Within r²SCAN+rVV10, the reaction N-H* + MoCl5 → N-MoCl4* + HCl at a full inhibitor layer of CF3COOH (bound by CF3COOH + NH2* → C2O2F3* + NH3; 3.4 per nm²), less one molecule per cell, on amorphous Si₃N₄ with surface densities of 4.3 NH₂ and 4.3 NH per nm² (cell footprint 1.16 nm²) (remark: one patch of a glass that a learned potential made; the slab has a lower form) is found to have a Bader charge of the reacting N atom at the transition state of -1.60 e, a Bader charge of the reacting H atom at the transition state of 0.39 e, a Bader charge of the reacting Mo atom at the transition state of 2.13 e and a Bader charge of the reacting Cl atom at the transition state of -0.37 e.